Simulation summary

| formula | system | functional | remark | result |
|---|---|---|---|---|
| isolated slab with 6 metal-atom layers built from bulk P42/nmc HfO₂ in the (001) orientation | top and bottom surfaces each with 1 H₂O added per 25 Å², Miller indices of the 3.6 × 3.6 × 5.2 Å cell | PBEsol on r²SCAN+rVV10 geometries | not checked against measurements; the film left that phase as it relaxed, and what it became depends on the search | slab energy in excess of the bulk crystal and free H₂O at 0 K, divided by the total area of both surfaces 0.091 J m⁻²; excess energy over the bulk monoclinic (P21/c) polymorph and free H₂O molecules at 0 K 158.9 meV per cation |
| β-Ga₂O₃(2̄01) slab in vacuum (2 cation layers, bulk space group C2/m) | indexing cell: 12.2 × 3.0 × 5.8 Å, adsorbates: none | one-shot HSE06 on r²SCAN+rVV10 orbitals and geometries | not checked against measurements; the film left that phase as it relaxed, and what it became depends on the search | surface excess energy per unit area relative to the parent crystal, averaged over both sides 0.682 J m⁻²; energy relative to the bulk β (C2/m) phase 477.5 meV per cation |
| isolated slab with 8 metal-atom layers built from bulk P42/nmc Hf₀.₅Zr₀.₅O₂ in the (112) orientation | orientation given in the axes of a 3.6 × 3.6 × 5.2 Å cell, Hf planes alternating with Zr planes, both faces clean | LDA on r²SCAN+rVV10 geometries | not checked against measurements; the film left that phase as it relaxed, and what it became depends on the search | surface excess energy per unit area relative to the parent crystal, averaged over both sides 1.635 J m⁻²; energy with respect to the bulk monoclinic (P21/c) phase 552.6 meV per cation; vacuum-level difference ΔE_vac between the two sides (absolute value) 0.00 eV |
| Pca2_1 ZrO₂ (111) slab in vacuum (5 cation layers) | polar axis c, with 1 × (O²⁻ added on the positive face and O²⁻ taken off on the negative face) per 46 Å² cell | PBEsol on r²SCAN+rVV10 geometries | not checked against measurements; includes the effect of the field from its faces' net charge | surface excess energy per unit area relative to the parent crystal, averaged over both sides 1.278 J m⁻²; energy with respect to the bulk monoclinic (P21/c) phase 417.2 meV per cation; energy change ΔE on adding charges to the faces of the bare film, per pair (negative if exothermic) -0.077 eV |
| freestanding Al₂O₃ thin film with (010) surfaces and 3 cation layers derived from the bulk θ structure (C2/m) | indexing cell: 11.8 × 2.9 × 5.6 Å, adsorbates: none | r²SCAN+rVV10 | not checked against measurements; the film left that phase as it relaxed, and what it became depends on the search | surface excess energy per unit area relative to the parent crystal, averaged over both sides 1.559 J m⁻²; energy relative to the bulk α (corundum, R-3c) phase 1116.2 meV per cation; vacuum-level difference ΔE_vac between the two sides (absolute value) 0.00 eV |